Relaxed structures from a DFT study of Si on C's site at the Si core of the basal 30° Shockley partial in SiC (P63mc)

They can include metastable forms and reference structures, such as a clean host or a free molecule. Learned potentials proposed many of the starting structures, and made any amorphous part.

The defect in the dipole's cell (C447Si449), relaxed in r2SCAN:
896
Lattice="19.1785 -20.1684 -0.681 18.2296 20.1684 0.7312 0 0 12.3107" pbc="T T T"
Si 11.868 0.267 0.047
Si 20.815 -2.201 0.134
C 15.394 -0.329 0.088
C 17.277 -17.958 0.19
Si 20.84 -17.333 0.195
C 20.894 -15.442 0.248
C 20.896 -5.355 0.242
Si 19.105 -4.728 0.23
C 19.05 -2.834 0.159
C 24.424 -2.813 0.187
Si 15.491 -2.217 0.194
Si 26.2 -2.159 0.198
C 15.565 -15.432 0.284
Si 19.122 -14.809 0.259
C 19.146 -12.913 0.29
C 24.504 -12.928 0.314
Si 15.591 -12.283 0.324
Si 20.93 -12.29 0.291
C 15.599 -10.397 0.324
C 20.935 -10.399 0.302
Si 17.375 -9.769 0.302
Si 22.716 -9.765 0.323
C 17.365 -7.876 0.284
C 22.707 -7.864 0.317
Si 15.587 -7.253 0.299
Si 20.919 -7.245 0.284
C 15.564 -5.37 0.272
Si 13.782 -4.752 0.312
Si 24.469 -4.706 0.279
C 13.742 -2.859 0.276
Si 10.25 -2.315 0.337
C 13.807 -12.89 0.363
C 10.256 -10.394 0.427
C 26.289 -10.406 0.384
Si 12.038 -9.767 0.375
C 12.033 -7.886 0.356
Si 10.252 -7.278 0.418
Si 26.284 -7.218 0.392
C 10.249 -5.408 0.422
C 26.279 -5.307 0.358
Si 28.071 -9.772 0.451
C 28.067 -7.86 0.477
Si 8.479 -4.781 0.496
Si 29.897 -4.71 0.544
C 8.486 -2.903 0.536
C 31.675 -5.357 0.596
C 29.945 -2.816 0.604
Si 8.667 0.249 0.592
C 3.22 -2.844 0.666
Si 4.998 -2.22 0.65
Si 31.767 -2.214 0.688
C 5.075 -0.326 0.748
C 31.908 -0.332 0.833
Si 3.327 0.313 0.777
Si 35.427 0.319 0.836
Si 30.176 0.289 0.907
C 3.429 2.203 0.873
Si 7.052 2.787 0.938
C 8.848 2.115 0.989
C 30.254 2.16 1.02
Si 33.747 2.845 0.96
C 7.092 4.685 0.996
Si 5.306 5.337 0.964
Si 7.113 7.859 1.04
Si 28.478 2.688 1.144
Si 10.697 5.296 1.122
Si 32.031 5.385 1.068
C 10.689 7.21 1.124
Si 28.492 4.816 1.158
C 26.66 7.355 1.236
Si 12.471 7.851 1.206
Si 28.488 7.889 1.174
C 12.464 9.751 1.216
Si 24.921 10.41 1.229
C 24.926 12.289 1.224
Si 12.473 12.917 1.248
C 24.994 2.245 1.316
C 12.496 4.684 1.259
C 23.162 4.755 1.324
Si 16.072 5.349 1.328
Si 21.387 5.373 1.343
Si 26.459 5.494 1.26
C 16.048 7.245 1.284
C 21.374 7.266 1.31
Si 17.823 7.876 1.305
Si 23.144 7.899 1.285
C 17.816 9.765 1.293
C 23.145 9.78 1.267
Si 14.248 10.387 1.262
Si 19.594 10.4 1.293
C 14.254 12.287 1.282
C 19.602 12.293 1.3
Si 17.827 12.914 1.308
Si 23.156 12.913 1.27
C 17.853 14.803 1.339
C 23.173 14.795 1.301
Si 16.082 15.435 1.338
Si 21.409 15.433 1.337
Si 25.066 0.339 1.436
C 14.339 2.19 1.423
C 19.701 2.216 1.429
Si 12.523 2.786 1.354
Si 17.914 2.837 1.427
Si 23.216 2.864 1.372
C 17.858 4.726 1.359
C 16.134 17.33 1.399
Si 17.924 17.963 1.416
C 23.335 -0.303 1.527
Si 19.804 0.32 1.535
C 18.007 19.858 1.494
C 18.057 -0.321 1.575
Si 14.451 0.3 1.601
C 19.937 -17.96 1.72
Si 18.174 -17.329 1.738
C 16.393 -2.844 1.733
C 21.725 -2.826 1.696
Si 18.149 -2.209 1.687
Si 23.496 -2.189 1.691
C 12.662 -0.349 1.695
C 18.227 -15.44 1.793
Si 16.461 -14.804 1.824
Si 21.798 -14.816 1.797
C 21.823 -12.917 1.828
Si 18.258 -12.288 1.834
C 18.264 -10.4 1.84
Si 20.042 -9.768 1.838
C 14.699 -7.871 1.846
C 20.032 -7.872 1.825
Si 18.25 -7.251 1.817
C 18.226 -5.363 1.781
C 23.579 -5.342 1.82
Si 16.442 -4.736 1.793
Si 21.78 -4.721 1.776
C 27.204 -2.735 1.817
Si 12.828 -2.231 1.808
C 16.478 -12.91 1.854
Si 23.609 -12.295 1.85
Si 12.945 -12.244 1.923
C 12.939 -10.375 1.907
C 23.611 -10.398 1.869
Si 14.712 -9.758 1.866
Si 25.395 -9.763 1.914
C 25.388 -7.852 1.92
Si 12.915 -7.26 1.883
Si 23.597 -7.236 1.861
C 12.895 -5.374 1.867
Si 11.114 -4.753 1.944
Si 27.19 -4.666 1.904
Si 9.362 -9.767 1.976
C 9.361 -7.891 1.961
Si 7.587 -7.27 2.023
Si 28.966 -7.231 2.034
C 7.597 -5.396 2.046
C 11.067 -2.828 1.951
C 28.976 -5.326 2.052
Si 5.837 -4.747 2.106
Si 7.665 -2.256 2.117
Si 29.053 -2.18 2.145
Si 32.584 -4.731 2.162
C 5.876 -2.854 2.163
C 32.638 -2.837 2.231
Si 2.349 -2.208 2.216
C 7.827 -0.365 2.195
Si 34.435 -2.206 2.266
C 2.423 -0.314 2.293
Si 0.671 0.318 2.315
Si 6.027 0.288 2.277
C 34.53 -0.31 2.365
Si 32.772 0.323 2.4
Si 27.619 0.49 2.368
C 6.128 2.175 2.445
Si 4.347 2.82 2.429
C 29.278 -0.316 2.453
C 32.856 2.215 2.495
C 4.399 4.713 2.487
Si 9.781 2.727 2.619
Si 31.101 2.855 2.567
C 9.791 4.645 2.625
C 31.2 4.75 2.648
Si 8.002 5.309 2.559
C 8.009 7.22 2.584
C 29.402 7.36 2.744
Si 9.793 7.847 2.653
C 9.787 9.752 2.679
Si 11.569 10.389 2.746
C 27.594 2.293 2.753
Si 25.84 2.905 2.832
C 25.752 4.784 2.847
Si 13.392 5.329 2.8
C 13.373 7.23 2.76
C 24.027 7.286 2.828
Si 15.151 7.865 2.811
Si 20.486 7.886 2.848
Si 25.797 7.934 2.79
C 15.143 9.757 2.807
C 20.482 9.772 2.831
C 25.806 9.8 2.768
Si 16.924 10.393 2.829
Si 22.258 10.406 2.811
C 11.57 12.296 2.772
C 16.932 12.289 2.842
C 22.266 12.294 2.812
Si 15.153 12.912 2.831
Si 20.494 12.916 2.84
C 11.606 2.136 2.896
C 22.351 2.228 2.931
C 15.187 4.713 2.868
C 20.515 4.736 2.896
Si 18.736 5.361 2.891
Si 24.002 5.396 2.874
Si 29.494 5.499 2.907
C 18.714 7.255 2.851
C 15.18 14.803 2.862
C 20.516 14.803 2.87
Si 18.749 15.435 2.888
C 18.796 17.329 2.945
C 26.033 -0.281 2.993
Si 22.441 0.332 3.048
C 17.035 2.206 2.976
Si 15.237 2.824 2.95
Si 20.571 2.847 2.954
C 15.402 -0.333 3.132
C 20.695 -0.313 3.094
Si 17.148 0.311 3.089
C 19.048 -2.834 3.24
Si 20.812 -2.201 3.215
C 17.28 -17.959 3.269
Si 20.842 -17.333 3.271
C 20.896 -15.443 3.326
Si 19.124 -14.809 3.337
C 15.564 -5.372 3.347
C 20.895 -5.355 3.322
Si 19.104 -4.728 3.309
C 13.742 -2.864 3.333
C 24.439 -2.802 3.263
Si 15.491 -2.22 3.259
Si 26.226 -2.141 3.283
Si 11.791 0.256 3.295
C 15.593 -15.436 3.375
C 13.823 -12.898 3.446
C 19.147 -12.913 3.367
C 24.502 -12.925 3.391
Si 15.598 -12.282 3.403
Si 20.93 -12.29 3.368
C 15.599 -10.398 3.4
C 20.935 -10.399 3.38
Si 17.375 -9.769 3.379
Si 22.716 -9.766 3.402
C 12.034 -7.883 3.434
C 17.365 -7.876 3.361
C 22.706 -7.866 3.396
Si 15.586 -7.256 3.376
Si 20.919 -7.246 3.363
C 26.281 -5.306 3.436
Si 13.784 -4.754 3.384
Si 24.475 -4.7 3.356
C 10.252 -10.365 3.514
C 26.289 -10.406 3.462
Si 12.038 -9.763 3.453
Si 28.071 -9.772 3.528
Si 10.252 -7.28 3.486
Si 26.285 -7.217 3.469
C 10.248 -5.41 3.492
C 28.067 -7.86 3.554
Si 8.476 -4.786 3.585
Si 29.894 -4.709 3.628
C 8.474 -2.913 3.646
Si 10.229 -2.313 3.598
C 31.673 -5.357 3.676
C 3.22 -2.843 3.737
C 29.938 -2.814 3.696
Si 5 -2.219 3.719
Si 31.75 -2.193 3.773
C 5.085 -0.325 3.792
Si 3.332 0.312 3.834
Si 8.594 0.264 3.841
C 31.863 -0.297 3.929
Si 35.43 0.319 3.915
C 3.432 2.202 3.948
Si 30.103 0.347 4.002
Si 7.038 2.803 4.023
Si 33.753 2.845 4.039
Si 5.303 5.342 4.042
C 8.813 2.139 4.086
C 30.206 2.24 4.107
C 7.085 4.695 4.075
Si 7.112 7.858 4.118
C 10.218 -0.504 4.16
Si 28.473 2.919 4.238
Si 10.699 5.296 4.196
Si 32.072 5.376 4.165
C 10.69 7.21 4.2
C 12.501 4.688 4.33
C 28.481 4.799 4.316
Si 26.703 5.424 4.328
C 26.709 7.307 4.308
Si 12.471 7.851 4.283
Si 28.486 7.939 4.269
C 12.464 9.751 4.294
C 23.144 9.782 4.346
Si 14.248 10.388 4.339
Si 24.92 10.413 4.311
C 24.926 12.292 4.303
Si 12.472 12.918 4.326
Si 23.155 12.914 4.347
C 24.987 2.253 4.396
Si 12.536 2.796 4.425
C 17.856 4.725 4.438
C 23.147 4.751 4.419
Si 16.07 5.348 4.406
Si 21.381 5.373 4.43
C 16.047 7.245 4.362
C 21.373 7.267 4.39
Si 17.822 7.876 4.383
Si 23.142 7.902 4.367
C 17.815 9.765 4.371
Si 19.593 10.4 4.371
C 14.253 12.288 4.36
C 19.602 12.293 4.378
Si 17.827 12.915 4.386
C 17.853 14.804 4.417
C 23.173 14.796 4.374
Si 16.082 15.436 4.417
Si 21.409 15.434 4.412
Si 25.105 0.36 4.502
C 14.355 2.192 4.494
C 19.699 2.214 4.508
Si 17.911 2.835 4.506
Si 23.212 2.862 4.453
C 16.136 17.331 4.478
Si 17.925 17.963 4.495
C 23.356 -0.295 4.589
Si 19.794 0.319 4.615
C 18.009 19.857 4.574
C 18.039 -0.32 4.656
Si 14.536 0.299 4.663
C 19.941 -17.961 4.797
Si 18.177 -17.33 4.816
C 16.382 -2.841 4.812
C 21.73 -2.823 4.772
Si 18.142 -2.208 4.765
Si 23.501 -2.18 4.763
C 12.847 -0.365 4.751
C 18.236 -15.44 4.875
Si 16.472 -14.804 4.907
Si 21.797 -14.812 4.875
C 16.483 -12.909 4.933
C 21.822 -12.914 4.906
Si 18.261 -12.287 4.912
Si 23.609 -12.295 4.929
C 18.264 -10.4 4.917
C 23.612 -10.398 4.947
Si 14.711 -9.772 4.944
Si 20.042 -9.767 4.916
C 14.707 -7.889 4.924
C 20.031 -7.872 4.903
Si 18.248 -7.251 4.895
Si 23.598 -7.234 4.938
C 12.929 -5.414 4.945
C 18.222 -5.363 4.859
C 23.581 -5.34 4.896
Si 16.437 -4.735 4.872
Si 21.783 -4.719 4.853
C 27.195 -2.739 4.899
Si 12.874 -2.258 4.881
Si 12.931 -12.269 4.992
C 12.931 -10.391 4.983
Si 25.395 -9.763 4.992
C 9.361 -7.878 5.043
C 25.389 -7.851 4.998
Si 12.931 -7.28 4.961
Si 11.155 -4.833 5.018
Si 27.187 -4.664 4.983
C 11.168 -3.004 5.02
Si 9.36 -9.755 5.057
Si 7.585 -7.269 5.103
Si 28.965 -7.23 5.112
C 7.589 -5.398 5.126
C 28.972 -5.328 5.131
Si 5.827 -4.752 5.184
Si 32.583 -4.726 5.236
C 5.843 -2.866 5.243
Si 7.602 -2.248 5.199
Si 29.021 -2.153 5.222
C 32.638 -2.831 5.303
Si 2.356 -2.208 5.293
Si 34.435 -2.203 5.342
C 7.616 -0.356 5.295
C 2.442 -0.313 5.37
C 34.53 -0.307 5.439
Si 0.68 0.317 5.393
Si 5.93 0.304 5.368
C 29.161 -0.265 5.513
Si 32.777 0.33 5.468
C 6.104 2.189 5.525
Si 4.337 2.832 5.509
C 32.854 2.222 5.571
Si 31.101 2.866 5.638
C 4.394 4.72 5.565
Si 8.004 5.309 5.636
Si 9.8 2.74 5.687
C 9.797 4.652 5.702
C 31.139 4.757 5.694
C 8.009 7.22 5.662
Si 9.793 7.847 5.731
C 27.586 2.369 5.786
Si 29.374 5.424 5.798
C 13.371 7.228 5.839
C 29.38 7.304 5.785
C 9.787 9.752 5.757
C 25.812 9.787 5.839
Si 11.569 10.389 5.823
C 10.244 -0.513 5.899
Si 25.832 2.927 5.902
C 15.184 4.713 5.948
C 25.811 4.799 5.883
Si 13.389 5.325 5.88
Si 24.039 5.401 5.928
C 18.714 7.256 5.929
C 24.037 7.287 5.9
Si 15.15 7.864 5.889
Si 20.486 7.887 5.926
Si 25.813 7.91 5.856
C 15.141 9.757 5.884
C 20.481 9.773 5.909
Si 16.923 10.394 5.907
Si 22.257 10.407 5.889
C 11.569 12.296 5.85
C 16.931 12.29 5.92
C 22.266 12.296 5.89
Si 15.152 12.913 5.908
Si 20.493 12.917 5.917
C 15.179 14.805 5.939
C 20.518 14.804 5.948
C 25.945 -0.29 6.049
C 11.637 2.155 5.956
C 22.351 2.226 6.011
Si 15.232 2.823 6.031
Si 20.57 2.846 6.032
C 20.511 4.735 5.977
Si 18.734 5.361 5.97
Si 18.75 15.437 5.966
C 18.8 17.331 6.023
Si 22.452 0.332 6.116
Si 27.587 0.55 6.142
C 17.031 2.206 6.057
C 15.393 -0.329 6.243
C 20.703 -0.314 6.167
Si 11.868 0.267 6.202
Si 17.143 0.312 6.187
C 17.276 -17.957 6.345
C 19.05 -2.834 6.315
C 24.429 -2.804 6.342
Si 15.49 -2.217 6.349
Si 20.815 -2.201 6.29
Si 20.842 -17.333 6.35
C 15.568 -15.432 6.439
C 20.9 -15.443 6.404
Si 19.131 -14.808 6.415
C 19.15 -12.913 6.445
Si 20.932 -12.289 6.447
C 17.364 -7.877 6.44
Si 20.92 -7.245 6.44
C 15.563 -5.373 6.427
C 20.896 -5.354 6.399
Si 19.105 -4.728 6.385
Si 24.472 -4.7 6.434
C 13.742 -2.859 6.432
Si 26.206 -2.142 6.354
C 13.815 -12.899 6.518
C 24.504 -12.928 6.469
Si 15.594 -12.284 6.479
C 15.596 -10.4 6.48
C 20.936 -10.398 6.458
C 26.289 -10.406 6.54
Si 12.037 -9.768 6.531
Si 17.373 -9.77 6.457
Si 22.717 -9.764 6.479
C 12.033 -7.886 6.511
C 22.707 -7.863 6.473
Si 15.584 -7.257 6.454
Si 26.285 -7.215 6.548
C 26.279 -5.304 6.515
Si 13.782 -4.752 6.467
Si 10.25 -2.315 6.493
C 10.254 -10.38 6.583
Si 28.071 -9.771 6.606
C 28.066 -7.86 6.633
Si 10.252 -7.276 6.573
C 10.25 -5.406 6.577
Si 8.479 -4.779 6.651
Si 29.895 -4.702 6.698
C 8.487 -2.902 6.691
Si 8.668 0.249 6.747
C 31.673 -5.353 6.751
C 3.22 -2.844 6.821
C 29.939 -2.805 6.758
Si 4.998 -2.22 6.806
Si 31.754 -2.193 6.844
C 5.076 -0.326 6.904
Si 3.328 0.313 6.932
C 31.881 -0.298 6.99
Si 35.425 0.32 6.991
C 3.43 2.202 7.028
Si 30.143 0.344 7.063
C 8.849 2.115 7.145
Si 7.052 2.787 7.093
Si 33.747 2.846 7.114
Si 5.307 5.337 7.12
C 30.203 2.244 7.177
C 7.092 4.684 7.151
Si 32.033 5.378 7.222
Si 7.113 7.859 7.196
Si 28.478 2.972 7.297
C 28.487 4.827 7.318
Si 10.697 5.296 7.278
C 10.689 7.21 7.279
Si 28.487 7.916 7.328
C 12.495 4.684 7.414
Si 26.705 5.422 7.399
C 16.047 7.246 7.439
C 26.707 7.302 7.389
Si 12.471 7.851 7.361
Si 23.148 7.899 7.441
C 12.464 9.751 7.371
C 17.814 9.766 7.448
C 23.145 9.78 7.422
Si 14.247 10.388 7.417
Si 19.592 10.401 7.448
Si 24.921 10.405 7.384
C 14.253 12.289 7.437
C 24.925 12.286 7.379
Si 12.472 12.92 7.403
Si 23.155 12.913 7.426
C 24.992 2.252 7.473
Si 12.523 2.786 7.509
Si 23.216 2.863 7.528
C 17.853 4.726 7.514
C 23.17 4.752 7.479
Si 16.069 5.35 7.483
Si 21.392 5.373 7.499
C 21.378 7.266 7.466
Si 17.821 7.877 7.46
C 19.601 12.294 7.455
Si 17.826 12.915 7.464
C 17.852 14.805 7.494
C 23.173 14.795 7.456
Si 16.081 15.437 7.494
Si 21.409 15.433 7.492
Si 25.07 0.35 7.594
C 14.339 2.19 7.578
C 19.698 2.214 7.584
Si 17.911 2.837 7.583
C 16.134 17.333 7.554
Si 17.924 17.963 7.572
C 18.006 19.858 7.649
C 18.056 -0.322 7.731
C 23.339 -0.3 7.683
Si 19.802 0.319 7.691
Si 18.148 -2.21 7.842
Si 23.499 -2.185 7.846
C 12.662 -0.349 7.85
Si 14.451 0.3 7.756
C 19.938 -17.96 7.874
Si 18.176 -17.329 7.892
C 18.234 -15.44 7.944
C 18.225 -5.364 7.936
Si 16.442 -4.737 7.948
Si 21.781 -4.719 7.931
C 16.392 -2.844 7.888
C 21.728 -2.824 7.852
Si 16.471 -14.804 7.971
Si 21.8 -14.815 7.953
C 16.483 -12.91 8.007
C 21.823 -12.916 7.984
Si 18.261 -12.288 7.988
Si 23.61 -12.295 8.006
C 18.265 -10.4 7.994
C 23.612 -10.398 8.024
Si 14.706 -9.766 8.021
Si 20.043 -9.767 7.993
C 14.696 -7.876 8.002
C 20.032 -7.872 7.98
Si 12.915 -7.26 8.038
Si 18.25 -7.251 7.971
Si 23.598 -7.233 8.017
C 12.895 -5.374 8.022
C 23.581 -5.337 7.976
C 27.206 -2.726 7.972
Si 12.828 -2.231 7.963
Si 12.931 -12.269 8.066
C 12.93 -10.391 8.061
Si 9.359 -9.759 8.127
Si 25.395 -9.763 8.069
C 9.359 -7.886 8.115
C 25.388 -7.851 8.076
Si 11.114 -4.753 8.099
Si 27.19 -4.659 8.06
C 11.067 -2.828 8.107
Si 7.586 -7.267 8.176
Si 28.965 -7.228 8.189
C 7.597 -5.394 8.2
C 28.975 -5.323 8.206
Si 5.837 -4.746 8.261
Si 32.582 -4.725 8.314
C 5.876 -2.853 8.319
Si 7.665 -2.256 8.273
Si 29.052 -2.163 8.298
C 32.634 -2.828 8.381
Si 2.349 -2.208 8.37
Si 34.433 -2.203 8.42
C 7.828 -0.365 8.351
C 2.423 -0.314 8.448
Si 6.027 0.288 8.432
C 34.525 -0.307 8.519
Si 0.672 0.318 8.47
Si 27.633 0.547 8.502
C 29.275 -0.296 8.608
Si 32.766 0.328 8.555
C 6.128 2.175 8.6
C 32.851 2.219 8.648
Si 4.348 2.82 8.585
C 4.4 4.713 8.643
Si 31.098 2.863 8.717
Si 8.002 5.309 8.715
C 8.009 7.22 8.74
Si 9.781 2.727 8.775
C 9.791 4.645 8.781
C 31.137 4.755 8.761
Si 29.373 5.423 8.815
Si 9.793 7.848 8.808
C 9.787 9.753 8.835
C 27.616 2.366 8.853
C 13.373 7.23 8.916
C 29.381 7.304 8.851
Si 25.814 7.909 8.934
C 25.811 9.784 8.914
Si 11.569 10.39 8.901
C 11.569 12.297 8.927
Si 25.847 2.918 8.981
C 15.185 4.713 9.023
C 20.509 4.735 9.044
C 25.819 4.794 8.956
Si 13.392 5.329 8.955
Si 18.732 5.361 9.043
Si 24.042 5.397 9
C 18.714 7.256 9.005
C 24.038 7.285 8.977
Si 15.151 7.865 8.966
Si 20.485 7.887 9
C 15.142 9.758 8.962
C 20.481 9.772 8.985
Si 16.923 10.394 8.984
Si 22.257 10.406 8.965
C 16.931 12.291 8.998
C 22.265 12.294 8.966
Si 15.152 12.914 8.986
Si 20.493 12.917 8.995
C 15.178 14.806 9.017
C 20.516 14.803 9.025
Si 18.749 15.436 9.043
C 26.053 -0.251 9.147
C 11.606 2.136 9.052
C 17.034 2.206 9.131
C 22.346 2.226 9.083
Si 15.236 2.824 9.106
Si 20.568 2.847 9.107
C 18.797 17.329 9.1
C 20.695 -0.313 9.249
Si 17.147 0.311 9.244
Si 22.44 0.332 9.202
C 15.402 -0.333 9.287
C 17.28 -17.96 9.421
Si 20.842 -17.333 9.426
C 19.048 -2.834 9.395
C 24.447 -2.791 9.419
Si 15.491 -2.221 9.414
Si 20.812 -2.201 9.369
Si 26.235 -2.123 9.437
C 15.589 -15.436 9.502
C 20.896 -15.443 9.481
Si 19.123 -14.809 9.491
C 19.147 -12.913 9.523
C 24.502 -12.925 9.547
Si 20.93 -12.29 9.524
C 20.935 -10.399 9.535
Si 17.375 -9.769 9.533
C 17.365 -7.876 9.515
Si 15.586 -7.256 9.53
Si 20.919 -7.245 9.517
C 15.564 -5.372 9.501
C 20.895 -5.355 9.477
Si 13.784 -4.754 9.54
Si 19.104 -4.729 9.464
Si 24.478 -4.694 9.512
C 13.742 -2.864 9.488
Si 11.791 0.256 9.451
C 13.822 -12.898 9.589
Si 15.598 -12.282 9.552
C 15.599 -10.397 9.554
C 26.289 -10.406 9.617
Si 12.039 -9.762 9.605
Si 22.716 -9.765 9.556
C 12.034 -7.882 9.587
C 22.706 -7.865 9.55
Si 10.252 -7.28 9.641
Si 26.285 -7.216 9.624
C 10.248 -5.41 9.648
C 26.282 -5.305 9.59
C 10.253 -10.365 9.652
Si 28.071 -9.771 9.683
C 28.067 -7.859 9.709
Si 8.476 -4.786 9.74
C 31.673 -5.356 9.829
Si 29.894 -4.707 9.78
C 8.474 -2.913 9.802
C 29.938 -2.812 9.846
Si 10.229 -2.313 9.753
C 3.22 -2.843 9.893
Si 5 -2.22 9.875
Si 31.751 -2.193 9.928
C 5.085 -0.325 9.947
Si 3.332 0.312 9.989
Si 8.594 0.264 9.996
C 31.865 -0.298 10.086
Si 35.43 0.319 10.068
C 3.432 2.202 10.103
Si 30.105 0.344 10.159
C 8.813 2.139 10.241
Si 7.038 2.803 10.178
Si 33.752 2.843 10.189
C 7.085 4.695 10.231
Si 5.303 5.342 10.198
C 10.218 -0.504 10.316
C 30.208 2.236 10.26
C 28.486 4.803 10.328
Si 32.07 5.376 10.276
Si 7.113 7.858 10.273
Si 28.476 2.922 10.372
Si 10.699 5.296 10.352
C 10.69 7.21 10.356
Si 12.471 7.851 10.439
Si 28.487 7.939 10.388
C 12.464 9.751 10.449
C 24.986 2.258 10.542
C 12.501 4.688 10.485
C 23.144 4.752 10.538
Si 26.708 5.426 10.474
C 16.047 7.245 10.517
C 21.373 7.267 10.54
C 26.711 7.308 10.47
Si 17.822 7.876 10.537
Si 23.142 7.902 10.514
C 17.815 9.765 10.525
C 23.144 9.782 10.497
Si 14.248 10.388 10.495
Si 19.593 10.4 10.526
Si 24.92 10.412 10.456
C 14.253 12.288 10.515
C 19.602 12.293 10.533
C 24.926 12.292 10.453
Si 12.472 12.918 10.48
Si 17.827 12.915 10.542
Si 23.155 12.914 10.5
C 23.173 14.796 10.529
Si 12.536 2.796 10.581
Si 23.212 2.864 10.598
C 17.856 4.725 10.592
Si 16.07 5.348 10.561
Si 21.38 5.374 10.567
C 17.853 14.804 10.572
Si 16.082 15.436 10.571
Si 21.409 15.433 10.568
C 16.136 17.331 10.631
Si 17.925 17.962 10.649
C 23.357 -0.293 10.743
Si 25.106 0.365 10.651
C 14.355 2.192 10.65
C 19.698 2.214 10.662
Si 17.91 2.835 10.661
C 18.009 19.857 10.728
C 18.038 -0.32 10.811
Si 14.536 0.298 10.818
Si 19.793 0.319 10.77
C 21.731 -2.823 10.926
Si 18.141 -2.208 10.92
Si 23.503 -2.178 10.918
C 12.847 -0.365 10.906
C 19.94 -17.961 10.952
Si 18.175 -17.331 10.971
C 18.227 -15.44 11.026
Si 21.795 -14.812 11.031
Si 18.248 -7.251 11.049
C 18.222 -5.363 11.014
C 23.581 -5.34 11.048
Si 16.437 -4.734 11.026
Si 21.783 -4.719 11.008
C 16.382 -2.84 10.967
Si 12.873 -2.258 11.037
Si 16.46 -14.804 11.054
C 16.477 -12.91 11.086
C 21.821 -12.914 11.061
Si 18.258 -12.288 11.067
Si 23.609 -12.295 11.084
Si 12.946 -12.242 11.135
C 12.941 -10.372 11.137
C 18.263 -10.4 11.072
C 23.612 -10.398 11.102
Si 14.717 -9.764 11.099
Si 20.042 -9.768 11.071
Si 25.395 -9.763 11.147
C 14.711 -7.883 11.079
C 20.031 -7.872 11.058
Si 12.932 -7.28 11.116
Si 23.598 -7.234 11.092
C 12.928 -5.414 11.1
Si 27.188 -4.667 11.137
C 27.198 -2.742 11.053
Si 9.364 -9.763 11.209
C 9.364 -7.884 11.197
C 25.388 -7.851 11.152
Si 11.154 -4.833 11.173
C 11.167 -3.005 11.176
Si 7.586 -7.272 11.256
Si 28.965 -7.231 11.267
C 7.589 -5.4 11.281
C 28.974 -5.329 11.284
Si 5.828 -4.753 11.339
Si 32.585 -4.732 11.389
C 5.843 -2.867 11.398
Si 2.356 -2.208 11.448
Si 7.602 -2.248 11.354
Si 29.027 -2.167 11.376
C 32.642 -2.839 11.453
Si 34.438 -2.206 11.496
C 7.615 -0.356 11.451
C 2.441 -0.313 11.524
Si 0.679 0.317 11.547
Si 5.93 0.304 11.524
C 34.537 -0.311 11.592
Si 32.785 0.321 11.624
C 29.172 -0.287 11.671
C 6.103 2.189 11.68
C 32.861 2.213 11.724
Si 4.337 2.832 11.665
C 4.393 4.72 11.721
Si 29.502 5.503 11.706
Si 9.8 2.74 11.842
Si 31.108 2.852 11.788
C 31.203 4.749 11.805
Si 8.004 5.309 11.792
C 8.009 7.221 11.818
C 27.566 2.302 11.886
C 9.797 4.652 11.858
C 29.404 7.36 11.892
Si 9.793 7.847 11.886
C 9.787 9.752 11.912
C 25.749 4.795 11.998
Si 13.39 5.325 12.036
C 13.372 7.228 11.994
C 24.026 7.288 12.049
Si 15.151 7.864 12.044
Si 25.797 7.932 12.002
C 15.142 9.757 12.04
C 25.808 9.8 11.986
Si 11.569 10.389 11.979
Si 22.259 10.406 12.043
C 11.57 12.296 12.005
C 22.267 12.295 12.044
C 10.244 -0.513 12.055
C 11.637 2.155 12.111
Si 25.828 2.921 12.052
C 15.185 4.713 12.104
C 20.515 4.736 12.125
Si 18.736 5.361 12.123
Si 24 5.4 12.053
C 18.715 7.256 12.083
Si 20.486 7.886 12.079
C 20.483 9.772 12.063
Si 16.924 10.393 12.062
C 16.932 12.289 12.075
Si 15.153 12.911 12.063
Si 20.494 12.917 12.072
C 15.181 14.802 12.094
C 20.518 14.804 12.103
Si 18.75 15.436 12.121
C 25.931 -0.314 12.202
C 17.032 2.206 12.213
C 22.353 2.229 12.163
Si 15.233 2.823 12.186
Si 20.572 2.847 12.185
C 18.799 17.331 12.178
C 20.703 -0.313 12.321
Si 17.143 0.312 12.342
Si 22.452 0.333 12.269
Si 27.578 0.499 12.277
